wurtzite MgO [P63mc], -1% biaxial strain in the (10-10) plane
functional: r2SCAN+D3(BJ)
computed band-gap energy: 4.3 eV
experimental value: unstrained MgO (Fm-3m): band gap = 7.7 eV (approximate)

W₂MoO₉ (tungsten molybdenum oxide) [Cmmm]
functional: rSCAN
remark: doubtful: it includes the strain energy of another functional's geometry
formation energy from the elements: -2.2 eV/atom